Task: estimate the DFT-r2SCAN result for the (11-1) surface of Hf2ON2 in C2/c.
Answer: specific surface energy 1.6 J m⁻²

Task: estimate the DFT-r2SCAN result for Pr4Ru3Rh12Hg9B8 in P6mm.
Answer: ΔEf -0.4 eV atom⁻¹

Q: What does the study of a defect (r2SCAN, against HSE06's band edges, with one trapped carrier's self-interaction removed) give for substitutional lithium on the magnesium site (Li_{Mg}) in Mg3BeTe4 in I-42m?
A: The formation energy of the defect with the Fermi level at mid-gap, under growth conditions that favour it is -0.15 eV.

Task: estimate the PBE0 result for AlV(P2O7)2 in P2_1.
Answer: ΔEf -2.4 eV atom⁻¹

Q: What does DFT-r2SCAN give for RaIrAl4 in Pmma?
A: The total magnetic moment per atom is 0.0 Bohr magnetons per atom.

Task: estimate the DFT-r2SCAN result for La12Nb3IO28 in Pm.
Answer: ΔEf -3.3 eV atom⁻¹

Task: estimate the DFT-r2SCAN result for Au2SnWO6 in C2.
Answer: mean atomic volume 16 Å³ per atom

Q: What does DFT-r2SCAN give for V28O43 in P2?
A: The maximum magnetic moment on an individual atom is 1.46 μB, the net magnetization is 0.00 T, the modulus of the electron spin polarization P(EF) is 0.00 % and the energy change from FM to the most stable non-FM ordering is -24 meV per magnetic atom.

Q: What does r2SCAN+D4 give for Au2TeO6 in P2_1/c?
A: The volumetric mass density is 9.40 g/cm3 and the decomposition energy (negative if stable) is 135 meV atom⁻¹.

Q: What does DFT-HSE06 give for Li2Ca2Sn2Te5 in P-3m1?
A: The calculated lowest direct bandgap is 1.70 eV.

Q: What does the study of a defect in HSE06 (with r2SCAN+rVV10's lattice and size correction) give for the hydrogen interstitial (H_{i}) in MoSeCl in F-43m?
A: The donor level below the CBM (HSE06) is 0.75 eV, the HSE06 defect acceptor level above the VBM is 0.92 eV, the depth of the deepest CTL from the closest band edge (HSE06 hybrid functional) is 0.75 eV and the formation energy of interstitial H⁺ at the valence band maximum (HSE06, relative to H2 gas) is 1.36 eV.

Task: estimate the DFT-HSE06 result for Ca8PdGe11O32 in C2/m.
Answer: calculated energy gap including spin-orbit interaction 4.39 eV, volumetric mass density 4.74 g/cm3 and decomposition energy (negative if stable) 14 meV atom⁻¹